Relaxed structures from a DFT study of these cases:
- an O vacancy with added H near the interface of amorphous SiO2 on amorphous InGaZnO4 (model 2)
- an O vacancy near the interface of amorphous SiO2 on amorphous InGaZnO4 (model 2)

They can include metastable forms and reference structures, such as a clean host or a free molecule. Learned potentials proposed many of the starting structures, and made any amorphous part.

A periodic cell (Ga20In20O149Si35Zn20), relaxed in r2SCAN:
244
Lattice="11 0 0 0 11 0 0 0 26.7144" pbc="T T T"
In 8.411 5.819 0.118
O 3.504 9.098 0.116
In 10.983 9.057 0.073
Zn 9.014 1.18 0.234
O 6.968 1.486 0.168
Zn 10.72 3.53 0.627
O 7.218 3.992 0.567
O 6.704 6.945 0.738
O 6.786 9.517 0.918
Zn 5.886 0.205 0.997
O 9.73 10.566 1.004
Ga 2.532 10.55 1.093
Zn 2.673 7.6 1.235
O 9.715 7.821 1.29
O 3.955 6.269 1.689
O 4.216 0.059 1.798
O 9.526 2.421 1.787
Zn 2.336 2.568 1.755
O 1.435 9.2 1.805
O 1.002 4.088 2.042
O 9.073 5.344 2.105
O 1.608 0.862 2.16
In 8.476 9.252 2.277
Zn 10.698 6.578 2.36
Zn 10.541 0.748 2.465
In 7.89 3.457 2.601
In 5.727 6.671 2.587
O 1.484 6.858 2.937
O 3.517 3.348 2.993
In 2.83 5.27 3.186
O 6.594 2.029 3.385
O 7.463 7.664 3.461
Ga 4.559 10.279 3.471
Ga 1.604 8.61 3.63
O 8.921 10.842 3.559
O 6.75 5.096 3.667
O 3.51 8.777 3.695
In 0.056 3.618 3.833
O 6.36 10.217 3.769
Ga 8.488 6.002 3.851
Zn 4.812 2.424 4.04
Zn 1.907 0.817 4.245
O 0.157 1.639 4.266
O 9.133 4.079 4.406
O 4.447 6.286 4.406
O 10.068 6.769 4.402
O 3.85 0.649 4.483
Ga 7.345 0.7 4.463
O 0.902 10.018 4.624
O 1.539 4.658 5.09
Zn 6.885 8.71 5.122
Zn 10.056 0.097 5.17
Ga 5.724 5.193 5.36
Ga 3.704 7.75 5.419
O 4.554 3.678 5.627
O 1.771 7.788 5.558
O 8.619 1.37 5.688
O 4.998 9.055 5.941
Ga 2.756 3.614 6.116
In 0.189 6.367 6.136
O 8.309 9.563 6.128
O 6.154 1 6.249
O 6.669 6.804 6.168
O 2.391 1.793 6.289
In 9.009 3.3 6.444
O 7.007 4.282 6.438
In 4.276 0.118 6.516
Ga 1.074 9.454 6.474
O 10.959 10.934 6.935
O 9.514 5.355 7.04
O 3.988 6.678 6.97
Zn 7.838 0.433 7.331
Zn 6.124 2.735 7.284
O 10.92 2.997 7.312
O 2.665 9.92 7.269
Ga 0.89 1.432 7.37
Ga 7.749 5.857 7.362
Zn 5.538 7.803 7.47
O 10.84 8.303 7.487
Ga 9.028 8.867 7.633
O 2.702 4.126 7.908
O 7.993 2.338 8.148
O 1.087 6.141 8.184
Ga 2.994 6.025 8.322
Zn 0.659 4.257 8.534
O 8.28 7.42 8.529
O 4.41 0.652 8.61
O 8.319 10.158 8.803
Zn 3.331 2.499 8.917
O 5.342 3.086 9.027
O 5.416 8.807 9.014
O 1.655 1.431 9.053
O 7.152 5.283 9.061
In 3.525 9.759 9.171
Ga 0.606 7.753 9.279
O 2.558 7.788 9.544
O 4.224 5.812 9.7
Ga 8.56 2.72 9.842
Ga 5.647 4.669 9.932
O 9.917 1.498 10.03
Ga 8.632 6.093 9.962
O 0.382 9.468 10.075
Zn 9.765 10.562 10.068
In 7.013 8.847 10.325
O 9.303 4.36 10.36
In 5.269 1.355 10.458
Ga 0.628 1.973 10.465
O 1.066 3.822 10.484
O 10.423 6.856 10.475
O 3.657 2.638 10.946
Ga 3.672 7.091 11.03
O 7.325 2.076 11.118
O 3.39 10.63 11.06
O 6.052 10.582 11.316
O 7.867 7.045 11.371
Zn 10.816 5.007 11.459
O 8.695 9.666 11.548
Ga 2.698 3.969 11.668
O 5.946 4.749 11.744
O 5.278 7.863 11.696
In 1.482 10.052 11.752
O 0.659 0.974 11.977
O 2.853 5.745 12.007
O 2.709 8.345 12.321
In 7.625 0.341 12.438
In 9.641 7.838 12.41
In 4.45 9.616 12.605
Zn 6.849 3.354 12.682
In 6.472 6.409 12.986
O 0.004 6.02 13.079
O 1.793 3.501 13.153
Zn 1.755 6.92 13.177
O 0.199 9.002 13.341
O 6.179 1.734 13.478
O 8.031 4.47 13.748
In 1.013 1.693 13.891
O 2.046 10.749 13.874
O 8.36 7.408 14.008
O 10.288 3.048 14.119
O 8.607 0.223 14.154
O 5.3 10.441 14.225
In 0.804 4.645 14.625
Si 0.931 9.805 14.572
Si 5.414 0.969 14.7
Si 9.011 3.769 14.806
O 3.938 1.637 14.961
O 1.95 6.334 15.179
O 3.966 7.975 15.166
O 10.939 10.935 15.245
Si 5.413 7.21 15.289
Si 8.152 7.898 15.529
Si 9.317 10.692 15.456
O 1.644 2.88 15.614
O 6.578 8.272 15.716
O 1.509 8.847 15.711
O 8.14 2.879 15.815
O 9.899 4.836 15.841
O 9.159 9.124 15.801
Si 2.559 7.636 15.942
Si 3.186 2.585 16.033
O 6.249 1.096 16.104
O 4.079 3.925 16.153
O 5.242 6.179 16.529
O 8.813 0.505 16.746
Si 7.652 1.624 16.709
O 8.421 6.769 16.664
Si 9.382 5.617 17.222
Si 4.807 4.826 17.274
O 3.054 1.855 17.459
O 2.82 7.581 17.525
O 6.11 4.168 17.914
O 10.576 6.263 18.094
O 7.555 2.11 18.245
O 8.656 4.56 18.175
O 0.712 0.806 18.332
O 3.775 5.015 18.496
Si 2.005 1.778 18.668
Si 7.419 3.654 18.686
Si 2.7 7.98 19.092
O 1.432 3.213 19.157
O 9.884 9.793 19.243
O 3.089 9.518 19.381
Si 10.875 0.069 19.521
O 1.21 7.615 19.58
Si 10.951 6.619 19.651
O 2.913 1.131 19.844
Si 3.899 5.514 20.035
O 3.697 7.108 20
O 9.97 1.168 20.315
O 7.366 3.748 20.287
O 0.259 5.218 20.422
O 9.807 7.468 20.444
Si 2.62 10.66 20.439
O 1.022 10.528 20.544
Si 1.352 4.018 20.569
Si 9.351 9.019 20.61
O 5.343 5.301 20.659
O 2.778 4.721 20.883
O 7.762 9.062 20.983
Si 6.469 4.463 21.427
O 1.062 2.929 21.738
Si 9.443 0.637 21.764
O 9.891 10.03 21.82
O 7.822 0.574 21.867
O 3.257 10.589 21.894
Si 7.285 10.055 22.212
O 5.742 3.32 22.298
O 7.318 5.487 22.308
O 5.692 9.93 22.297
O 10.094 1.587 22.89
Si 4.423 10.643 22.99
Si 0.52 2.328 23.139
O 4.889 1.119 23.443
O 9.616 5.022 23.415
O 8.8 7.438 23.377
Si 8.257 5.911 23.549
Si 5.257 2.666 23.666
O 7.882 9.791 23.703
O 1.408 1.271 24.019
O 3.891 3.369 24.232
O 0.508 3.536 24.195
O 0.931 6.056 24.296
O 3.858 9.889 24.292
Si 8.877 8.703 24.389
Si 10.782 4.927 24.505
O 6.423 2.888 24.783
O 3.228 7.349 24.823
O 10.324 9.187 24.841
O 7.567 5.677 24.961
Si 2.045 6.406 25.415
O 5.581 8.382 25.449
Si 3.993 8.686 25.351
Si 1.186 1.304 25.645
Si 3.427 3.552 25.765
O 8.155 8.245 25.795
O 2.721 4.989 25.957
O 10.24 4.923 26.056
O 10.757 1.867 26.165
O 2.344 2.393 26.291
O 1.514 10.846 26.256
Si 6.346 2.952 26.406
O 1.296 7.19 26.612
Si 6.732 8.295 26.55
O 4.734 3.209 26.709

A periodic cell (Ga20In20O149Si35Zn20, charge -2), relaxed in r2SCAN:
244
Lattice="11 0 0 0 11 0 0 0 26.7144" pbc="T T T"
In 8.381 5.762 0.096
In 0.002 9.043 0.108
O 3.524 9.095 0.149
Zn 9.016 1.147 0.234
O 6.965 1.429 0.155
O 7.229 3.937 0.518
Zn 10.701 3.512 0.639
O 6.71 6.919 0.741
O 6.821 9.502 0.929
O 9.748 10.551 1.01
Ga 2.539 10.558 1.129
Zn 5.939 0.204 1.151
Zn 2.675 7.601 1.265
O 9.737 7.819 1.325
O 3.958 6.261 1.681
O 4.216 0.058 1.843
O 9.491 2.4 1.758
Zn 2.314 2.565 1.778
O 1.439 9.2 1.816
O 0.973 4.079 2.049
O 9.047 5.318 2.083
O 1.603 0.864 2.181
In 8.494 9.23 2.309
Zn 10.691 6.535 2.373
Zn 10.53 0.752 2.482
In 7.864 3.424 2.597
In 5.716 6.667 2.598
O 3.56 3.369 2.916
O 1.485 6.85 2.915
In 2.832 5.266 3.202
O 6.552 1.98 3.342
O 7.46 7.636 3.463
Ga 4.52 10.268 3.522
O 8.886 10.859 3.537
O 6.723 5.066 3.641
Ga 1.58 8.594 3.655
O 3.485 8.762 3.704
Ga 8.472 5.964 3.848
O 6.331 10.203 3.754
In 0.044 3.636 3.864
Zn 4.769 2.405 4.04
O 0.101 1.647 4.246
Zn 1.86 0.841 4.343
O 9.094 4.053 4.39
O 4.42 6.281 4.399
O 10.074 6.696 4.39
O 3.82 0.641 4.534
Ga 7.306 0.685 4.482
O 0.862 10.02 4.619
O 1.529 4.668 5.076
Zn 6.863 8.675 5.137
Zn 9.998 0.051 5.182
Ga 5.688 5.161 5.347
Ga 3.672 7.734 5.447
O 1.74 7.784 5.533
O 4.505 3.67 5.582
O 8.599 1.373 5.679
O 4.998 9.026 5.933
O 8.356 9.533 6.024
O 6.595 6.756 6.13
O 6.154 0.985 6.233
Ga 2.718 3.641 6.164
In 0.182 6.356 6.174
O 2.264 1.839 6.253
O 6.981 4.246 6.408
In 4.304 0.058 6.549
In 8.989 3.293 6.457
Ga 1.041 9.487 6.483
O 10.947 10.984 6.92
O 9.476 5.352 7.028
O 3.914 6.669 6.983
O 2.663 9.883 7.242
Zn 6.11 2.723 7.308
Ga 7.702 5.845 7.34
Zn 7.851 0.463 7.35
Ga 0.817 1.51 7.421
O 10.849 3.071 7.446
O 10.811 8.312 7.426
Zn 5.492 7.739 7.514
Ga 8.974 8.852 7.593
O 2.762 4.125 7.924
O 7.984 2.332 8.158
O 1.002 6.074 8.206
Ga 2.923 5.987 8.36
O 8.134 7.427 8.396
O 4.358 0.671 8.584
O 8.317 10.171 8.728
Zn 3.278 2.492 8.889
Zn 0.08 4.429 8.865
O 5.348 3.107 9.025
O 7.18 5.241 9.043
O 5.386 8.861 8.975
O 1.606 1.393 9.074
Ga 0.568 7.805 9.241
In 3.472 9.754 9.191
O 2.494 7.772 9.492
O 4.255 5.909 9.672
Ga 8.52 2.714 9.872
Ga 5.63 4.708 9.918
Ga 8.606 6.17 9.926
O 0.406 9.569 9.989
O 9.857 1.465 10.126
Zn 9.7 10.521 10.059
O 9.394 4.381 10.222
O 10.232 7.071 10.256
In 5.258 1.39 10.444
In 6.849 8.866 10.439
Ga 0.594 1.869 10.52
O 0.88 3.723 10.69
O 3.61 2.618 10.853
Ga 3.593 7.095 11.068
O 3.378 10.55 11.08
O 7.286 2.162 11.152
O 7.786 7.077 11.331
O 6.018 10.663 11.296
O 8.616 9.69 11.519
Ga 2.548 3.863 11.596
O 5.974 4.842 11.7
In 1.457 10.021 11.735
O 5.191 7.932 11.756
O 2.771 5.652 11.912
Zn 10.479 4.568 11.993
O 0.774 1.006 12.105
In 9.63 7.894 12.326
O 2.591 8.194 12.305
In 7.566 0.354 12.489
Zn 6.763 3.458 12.74
In 4.249 9.59 12.821
O 10.764 6.219 12.851
In 6.518 6.488 13.036
Zn 1.558 6.684 13.207
O 2.235 3.469 13.334
O 0.184 9.121 13.289
O 6.241 1.82 13.554
O 10.189 3.304 13.626
O 8.009 4.721 13.648
O 2.393 10.472 13.786
In 0.894 2.019 13.932
O 8.884 0.427 13.993
In 3.889 4.748 14.02
O 8.317 7.671 13.976
O 5.62 10.442 14.108
Si 1.111 9.78 14.471
Si 9.101 4.019 14.627
Si 5.623 0.921 14.761
O 2.338 6.318 15.022
O 0.198 0.002 15.1
O 4.153 1.434 15.208
O 4.128 8.196 15.243
Si 5.527 7.32 15.34
Si 9.564 10.862 15.303
O 8.234 2.987 15.549
Si 8.243 8.092 15.523
O 1.514 8.752 15.639
O 9.202 9.364 15.749
O 1.68 2.362 15.768
O 9.897 4.907 15.764
Si 2.688 7.649 15.85
O 6.674 8.317 15.932
O 6.586 1.013 16.081
Si 3.205 2.319 16.167
O 3.941 3.808 16.255
O 5.191 6.125 16.447
O 9.215 0.781 16.584
Si 7.94 1.764 16.551
O 8.7 7.007 16.625
Si 9.479 5.703 17.109
Si 4.763 4.793 17.253
O 2.875 7.592 17.47
O 3.244 1.776 17.69
O 6.066 4.093 17.853
O 7.823 2.263 18.088
O 8.558 4.816 18.098
O 10.684 6.194 18.082
O 0.799 0.781 18.403
O 3.793 5.04 18.513
Si 7.462 3.749 18.575
Si 2.08 1.748 18.785
Si 2.739 7.986 19.023
O 1.504 3.199 19.219
O 3.105 9.534 19.337
O 9.881 9.801 19.25
Si 10.916 0.037 19.542
O 1.26 7.612 19.55
Si 0.007 6.604 19.614
Si 3.932 5.554 20.037
O 3.737 7.146 19.976
O 2.883 1.108 20.05
O 7.369 3.762 20.191
O 10.033 1.147 20.352
O 0.311 5.232 20.448
O 9.859 7.459 20.418
Si 2.619 10.578 20.483
Si 1.407 4.04 20.601
Si 9.381 8.996 20.609
O 1.023 10.416 20.571
O 5.38 5.344 20.661
O 2.829 4.759 20.915
O 7.793 9.031 21.003
Si 6.514 4.465 21.367
Si 9.485 0.612 21.786
O 1.098 2.965 21.783
O 9.907 9.999 21.841
O 7.861 0.551 21.889
O 3.261 10.381 21.929
O 7.4 5.463 22.249
Si 7.328 10.028 22.232
O 5.792 3.337 22.268
O 5.736 9.908 22.329
O 10.128 1.575 22.909
Si 4.441 10.605 22.988
Si 0.55 2.329 23.16
O 4.842 1.133 23.305
O 9.66 5 23.414
O 8.836 7.411 23.384
Si 8.294 5.88 23.523
Si 5.264 2.653 23.609
O 7.917 9.762 23.727
O 1.435 1.261 24.027
O 3.913 3.365 24.205
O 0.536 3.523 24.235
O 0.96 6.049 24.302
Si 8.907 8.667 24.409
O 3.93 9.937 24.358
Si 10.812 4.921 24.52
O 6.426 2.798 24.745
O 3.238 7.385 24.821
O 7.571 5.628 24.916
O 10.35 9.15 24.867
Si 2.077 6.415 25.417
Si 4.019 8.701 25.387
O 5.601 8.361 25.472
Si 1.207 1.299 25.656
Si 3.449 3.543 25.743
O 8.173 8.193 25.803
O 2.772 4.996 25.931
O 10.247 4.921 26.06
O 10.77 1.848 26.166
O 2.353 2.405 26.279
O 1.547 10.847 26.269
Si 6.353 2.887 26.372
O 1.32 7.181 26.614
Si 6.755 8.279 26.571
O 4.753 3.179 26.674

A periodic cell (Ga20In20O149Si35Zn20, charge -1, net moment 1 μB), relaxed in r2SCAN:
244
Lattice="11 0 0 0 11 0 0 0 26.7144" pbc="T T T"
O 6.959 1.43 0.145
In 8.373 5.759 0.097
In 10.989 9.036 0.107
Zn 9.008 1.15 0.238
O 3.517 9.085 0.15
O 7.228 3.932 0.525
Zn 10.698 3.511 0.637
O 6.702 6.908 0.751
O 6.8 9.488 0.927
O 9.734 10.549 1.014
Zn 5.9 0.181 1.062
Ga 2.53 10.546 1.126
Zn 2.663 7.591 1.261
O 9.725 7.819 1.333
O 3.946 6.258 1.696
O 4.212 0.054 1.828
O 9.495 2.401 1.775
Zn 2.315 2.562 1.763
O 1.434 9.19 1.823
O 0.974 4.077 2.046
O 9.04 5.319 2.098
O 1.6 0.859 2.181
In 8.477 9.23 2.304
Zn 10.679 6.54 2.382
Zn 10.529 0.742 2.475
In 7.861 3.426 2.6
In 5.706 6.663 2.607
O 3.535 3.356 2.94
O 1.47 6.843 2.935
In 2.819 5.26 3.206
O 6.558 1.99 3.362
O 7.447 7.636 3.474
Ga 4.524 10.265 3.502
O 8.89 10.839 3.554
O 6.717 5.063 3.655
Ga 1.583 8.59 3.657
O 3.487 8.761 3.72
In 0.031 3.625 3.845
O 6.329 10.193 3.771
Ga 8.46 5.967 3.856
Zn 4.773 2.403 4.035
Zn 1.867 0.832 4.315
O 0.108 1.642 4.254
O 9.096 4.055 4.41
O 4.41 6.271 4.419
O 10.052 6.704 4.42
O 3.819 0.636 4.517
Ga 7.309 0.678 4.473
O 0.865 10.014 4.626
O 1.512 4.654 5.087
Zn 6.852 8.676 5.139
Zn 10.021 0.079 5.177
Ga 5.687 5.149 5.353
Ga 3.669 7.724 5.462
O 4.51 3.657 5.594
O 1.737 7.776 5.551
O 8.593 1.36 5.68
O 4.991 9.017 5.96
O 6.604 6.738 6.144
O 8.301 9.55 6.086
O 6.143 0.973 6.241
Ga 2.717 3.627 6.155
In 0.18 6.338 6.17
O 2.284 1.817 6.27
O 6.983 4.231 6.429
In 4.28 0.065 6.532
In 8.988 3.27 6.454
Ga 1.033 9.475 6.481
O 10.939 10.972 6.933
O 3.92 6.669 7.015
O 9.483 5.325 7.097
Zn 7.832 0.409 7.33
Zn 6.111 2.697 7.307
O 2.649 9.881 7.252
Ga 0.826 1.492 7.423
Ga 7.689 5.81 7.359
O 10.802 8.305 7.444
O 10.844 3.043 7.455
Zn 5.511 7.74 7.507
Ga 8.971 8.834 7.613
O 2.759 4.114 7.917
O 7.988 2.29 8.159
O 1.004 6.075 8.212
Ga 2.92 5.966 8.365
O 8.127 7.405 8.412
O 4.363 0.648 8.583
Zn 0.032 4.449 8.814
O 8.299 10.138 8.777
Zn 3.284 2.488 8.874
O 5.357 3.084 9.034
O 5.37 8.793 9.02
O 1.612 1.4 9.085
O 7.149 5.231 9.085
Ga 0.574 7.8 9.243
In 3.479 9.73 9.176
O 2.498 7.755 9.522
O 4.179 5.824 9.75
Ga 8.531 2.691 9.856
Ga 8.612 6.16 9.912
Ga 5.61 4.671 9.959
O 0.407 9.562 10.012
Zn 9.715 10.534 10.061
O 9.881 1.471 10.161
O 9.405 4.369 10.209
O 10.239 7.06 10.262
In 5.244 1.364 10.433
In 6.897 8.876 10.401
Ga 0.616 1.917 10.52
O 0.923 3.768 10.741
O 3.616 2.623 10.845
O 7.295 2.15 11.145
Ga 3.619 7.091 11.093
O 3.404 10.566 11.06
O 7.784 7.063 11.314
O 6.02 10.645 11.305
O 8.627 9.693 11.537
Ga 2.603 3.88 11.616
In 1.484 10.059 11.722
O 5.879 4.792 11.777
O 5.218 7.913 11.801
Zn 10.485 4.605 11.964
O 0.832 1.052 12.105
O 2.857 5.659 12.088
In 9.617 7.907 12.301
O 2.617 8.223 12.285
In 7.553 0.352 12.499
Zn 6.864 3.429 12.696
In 4.302 9.629 12.784
O 10.75 6.243 12.859
In 6.537 6.47 13.005
Zn 1.49 6.854 13.168
O 0.232 9.093 13.284
O 2.409 3.428 13.376
O 6.208 1.852 13.549
O 10.263 3.369 13.63
O 8.053 4.728 13.593
O 2.429 10.474 13.771
O 8.948 0.557 13.916
In 0.923 2.047 13.919
O 8.27 7.641 13.938
In 3.674 4.944 14.114
O 5.662 10.457 14.114
Si 1.139 9.802 14.458
Si 9.136 4.052 14.611
Si 5.638 0.942 14.769
O 0.214 0.024 15.05
O 2.277 6.364 15.027
O 4.161 1.412 15.241
Si 9.574 10.928 15.227
O 4.13 8.159 15.275
Si 5.504 7.256 15.378
O 8.248 3.014 15.498
Si 8.239 8.113 15.475
O 9.131 9.438 15.6
O 1.525 8.796 15.654
O 1.674 2.372 15.758
O 9.88 4.948 15.77
Si 2.674 7.682 15.887
O 6.667 8.257 15.903
O 6.62 1.051 16.073
Si 3.2 2.326 16.153
O 3.93 3.844 16.164
O 9.251 0.818 16.531
Si 7.98 1.806 16.527
O 5.209 6.093 16.512
O 8.817 7.123 16.6
Si 9.453 5.752 17.111
Si 4.741 4.745 17.274
O 2.848 7.581 17.491
O 3.234 1.864 17.695
O 5.994 3.959 17.861
O 8.393 4.937 18.019
O 7.917 2.319 18.059
O 10.649 6.135 18.133
O 0.8 0.784 18.401
O 3.748 4.999 18.507
Si 7.439 3.767 18.561
Si 2.07 1.764 18.793
Si 2.719 7.972 19.053
O 1.47 3.199 19.241
O 9.884 9.798 19.25
O 3.097 9.515 19.358
Si 10.913 0.041 19.544
O 1.239 7.593 19.564
Si 10.985 6.586 19.653
O 2.896 1.103 20.028
Si 3.914 5.52 20.037
O 3.725 7.113 19.973
O 7.387 3.775 20.175
O 10.025 1.147 20.353
O 9.839 7.457 20.432
O 0.298 5.226 20.5
Si 2.618 10.582 20.489
Si 1.389 4.029 20.631
O 5.376 5.309 20.621
Si 9.371 9 20.611
O 1.022 10.429 20.574
O 2.821 4.737 20.929
O 7.783 9.037 20.997
Si 6.514 4.456 21.358
Si 9.474 0.611 21.788
O 1.095 2.944 21.801
O 9.901 10 21.84
O 7.851 0.549 21.888
O 3.253 10.398 21.937
O 7.379 5.464 22.247
Si 7.316 10.027 22.232
O 5.792 3.324 22.255
O 5.724 9.904 22.327
O 10.113 1.568 22.916
Si 4.437 10.606 22.996
Si 0.534 2.317 23.176
O 4.848 1.13 23.32
O 9.638 4.989 23.418
O 8.822 7.405 23.385
Si 8.274 5.875 23.525
Si 5.264 2.654 23.606
O 7.906 9.757 23.726
O 1.422 1.251 24.039
O 3.911 3.365 24.201
O 0.516 3.514 24.246
O 0.94 6.042 24.304
Si 8.893 8.66 24.409
O 3.926 9.933 24.364
Si 10.792 4.914 24.522
O 6.426 2.812 24.741
O 3.217 7.381 24.818
O 7.553 5.627 24.92
O 10.336 9.144 24.87
Si 2.059 6.407 25.415
Si 4.007 8.69 25.385
O 5.587 8.339 25.472
Si 1.2 1.291 25.666
Si 3.444 3.541 25.739
O 8.161 8.184 25.806
O 2.759 4.99 25.93
O 10.232 4.918 26.065
O 10.767 1.843 26.183
O 2.353 2.397 26.283
O 1.534 10.837 26.276
Si 6.35 2.893 26.367
O 1.306 7.172 26.619
Si 6.741 8.261 26.569
O 4.75 3.182 26.672

A periodic cell (Ga20HIn20O149Si35Zn20, charge -1), relaxed in r2SCAN:
245
Lattice="11 0 0 0 11 0 0 0 26.7144" pbc="T T T"
O 6.969 1.45 0.145
In 8.399 5.777 0.1
In 10.994 9.048 0.095
Zn 9.02 1.161 0.231
O 3.528 9.078 0.167
O 7.236 3.954 0.534
Zn 10.717 3.517 0.627
O 6.719 6.917 0.75
O 6.808 9.501 0.916
O 9.741 10.557 1.003
Zn 5.912 0.197 1.062
Ga 2.538 10.548 1.122
Zn 2.665 7.587 1.26
O 9.73 7.821 1.315
O 3.958 6.254 1.681
O 4.22 0.065 1.821
O 9.512 2.408 1.767
Zn 2.334 2.559 1.757
O 1.431 9.198 1.816
O 0.997 4.078 2.034
O 9.066 5.324 2.091
O 1.609 0.862 2.174
In 8.484 9.236 2.294
Zn 10.693 6.555 2.373
Zn 10.541 0.746 2.47
In 7.878 3.432 2.596
In 5.718 6.661 2.595
O 3.55 3.353 2.939
O 1.487 6.848 2.924
In 2.834 5.258 3.193
O 6.573 1.993 3.354
O 7.462 7.641 3.463
Ga 4.538 10.27 3.493
O 8.907 10.844 3.542
O 6.737 5.069 3.644
Ga 1.592 8.598 3.648
O 3.498 8.766 3.7
In 0.05 3.629 3.831
Ga 8.479 5.975 3.845
O 6.345 10.198 3.755
Zn 4.79 2.403 4.034
O 0.124 1.647 4.249
Zn 1.883 0.839 4.312
O 9.117 4.061 4.397
O 4.43 6.274 4.4
O 10.07 6.718 4.405
O 3.835 0.637 4.514
Ga 7.327 0.681 4.462
O 0.88 10.022 4.621
O 1.531 4.658 5.078
Zn 6.868 8.68 5.128
Zn 10.036 0.077 5.17
Ga 5.706 5.157 5.342
Ga 3.684 7.73 5.437
O 1.752 7.782 5.535
O 4.528 3.662 5.591
O 8.611 1.364 5.668
O 5.005 9.02 5.939
Ga 2.735 3.63 6.15
O 6.62 6.75 6.135
O 8.326 9.551 6.067
O 6.161 0.972 6.228
In 0.203 6.341 6.155
O 2.299 1.822 6.262
In 9.012 3.276 6.441
O 7.008 4.239 6.403
In 4.302 0.061 6.529
Ga 1.051 9.479 6.476
O 10.954 10.973 6.929
O 3.931 6.668 6.98
O 9.512 5.332 7.061
O 2.668 9.883 7.245
Zn 7.851 0.419 7.32
Zn 6.129 2.706 7.275
Ga 7.726 5.826 7.332
Ga 0.843 1.494 7.416
O 10.825 8.304 7.434
O 10.86 3.044 7.455
Zn 5.512 7.738 7.497
Ga 8.993 8.84 7.596
O 2.772 4.113 7.915
O 8.004 2.299 8.138
O 1.027 6.073 8.202
Ga 2.946 5.969 8.344
O 8.171 7.409 8.407
O 4.378 0.649 8.584
Zn 0.082 4.434 8.825
O 8.315 10.143 8.758
Zn 3.305 2.486 8.873
O 5.378 3.079 9.005
O 7.208 5.22 9.039
O 5.398 8.824 8.988
O 1.633 1.393 9.077
Ga 0.595 7.784 9.232
In 3.493 9.735 9.172
O 2.526 7.751 9.507
O 4.266 5.865 9.673
Ga 8.55 2.701 9.832
Ga 5.657 4.676 9.897
Ga 8.64 6.157 9.906
O 0.432 9.545 9.992
Zn 9.743 10.517 10.035
O 9.881 1.458 10.134
O 9.417 4.365 10.22
O 10.284 7.032 10.282
In 5.272 1.372 10.426
In 6.916 8.878 10.386
Ga 0.618 1.879 10.508
O 0.903 3.739 10.705
O 3.65 2.641 10.845
Ga 3.664 7.078 11.047
O 7.322 2.15 11.127
O 3.395 10.548 11.064
O 7.823 7.075 11.306
O 6.037 10.646 11.31
O 8.662 9.686 11.517
Ga 2.564 3.871 11.588
O 6.014 4.808 11.684
O 5.24 7.925 11.748
In 1.481 10.014 11.729
Zn 10.468 4.568 11.982
O 2.918 5.63 11.992
O 0.793 0.996 12.086
In 9.651 7.876 12.317
O 2.636 8.185 12.288
In 7.623 0.366 12.434
Zn 6.893 3.426 12.699
In 4.304 9.611 12.765
O 10.805 6.199 12.896
In 6.547 6.478 12.977
Zn 1.6 6.689 13.028
O 2.332 3.4 13.329
O 0.216 9.077 13.294
O 6.234 1.789 13.502
O 8.1 4.726 13.585
O 10.27 3.334 13.654
O 2.397 10.463 13.783
O 8.917 0.537 13.945
In 0.926 1.99 13.907
In 4.256 4.263 13.892
O 8.288 7.656 13.936
O 5.555 10.427 14.174
Si 1.109 9.79 14.467
Si 9.156 4.045 14.622
Si 5.619 0.931 14.748
O 0.177 10.997 15.073
O 4.161 1.511 15.194
O 4.026 8.006 15.173
O 2.113 6.321 15.273
Si 5.478 7.2 15.288
Si 9.539 10.914 15.259
O 8.248 3.042 15.531
Si 8.177 8.114 15.472
H 1.342 5.849 15.62
O 1.502 8.818 15.698
O 9.07 9.435 15.66
O 1.641 2.337 15.766
O 9.919 4.963 15.774
O 6.592 8.246 15.858
Si 2.646 7.729 15.985
O 6.597 1.063 16.052
Si 3.16 2.308 16.188
O 3.823 3.825 16.291
O 5.178 6.054 16.436
O 9.222 0.827 16.549
Si 7.95 1.813 16.532
O 8.719 7.088 16.591
Si 9.42 5.755 17.109
Si 4.697 4.767 17.282
O 2.909 7.687 17.564
O 3.205 1.73 17.692
O 5.962 4.009 17.895
O 8.413 4.901 18.028
O 7.847 2.311 18.066
O 10.63 6.193 18.102
O 0.771 0.77 18.432
O 3.739 5.111 18.527
Si 7.407 3.77 18.57
Si 2.05 1.74 18.803
Si 2.718 8.02 19.14
O 1.484 3.206 19.204
O 9.871 9.788 19.274
O 3.092 9.556 19.453
Si 10.884 0.039 19.578
Si 10.968 6.606 19.64
O 1.216 7.622 19.558
O 2.858 1.139 20.08
Si 3.901 5.553 20.077
O 3.685 7.147 20.082
O 7.375 3.793 20.183
O 9.981 1.144 20.366
O 0.296 5.229 20.45
O 9.819 7.452 20.439
Si 1.381 4.025 20.604
Si 9.344 8.994 20.631
O 0.991 10.454 20.628
Si 2.586 10.627 20.565
O 5.363 5.331 20.652
O 2.808 4.727 20.934
O 7.754 9.034 21.007
Si 6.511 4.474 21.37
Si 9.443 0.612 21.807
O 1.053 2.942 21.768
O 7.82 0.551 21.905
O 9.867 9.998 21.86
O 3.213 10.459 22.015
Si 7.285 10.027 22.24
O 5.801 3.332 22.262
O 7.381 5.481 22.253
O 5.691 9.911 22.326
O 10.097 1.569 22.926
Si 4.434 10.631 23.036
Si 0.523 2.321 23.162
O 4.879 1.144 23.359
O 9.649 5.005 23.407
O 8.833 7.421 23.379
Si 8.286 5.891 23.526
Si 5.282 2.675 23.621
O 7.873 9.754 23.733
O 1.422 1.26 24.022
O 3.924 3.386 24.201
O 0.527 3.526 24.222
O 0.949 6.053 24.292
Si 8.891 8.677 24.405
O 3.942 9.957 24.407
Si 10.803 4.924 24.51
O 6.444 2.849 24.75
O 3.22 7.395 24.814
O 7.574 5.642 24.924
O 10.329 9.177 24.859
Si 2.063 6.419 25.409
Si 4.016 8.692 25.4
O 5.593 8.33 25.473
Si 1.211 1.298 25.652
Si 3.451 3.555 25.738
O 8.171 8.192 25.803
O 2.76 5.002 25.927
O 10.248 4.922 26.053
O 10.778 1.851 26.169
O 2.363 2.404 26.269
O 1.549 10.844 26.264
Si 6.36 2.915 26.376
O 1.307 7.184 26.61
Si 6.751 8.268 26.567
O 4.756 3.198 26.674
